DFT results

AuSeO₄ (space group P1̄)
functional: r²SCAN+rVV10
hole density of states mass: 9.2 m_e
effective density of valence states at 300 K: 7.1e+20 per cm³
distance to the next valence band: 0.76 eV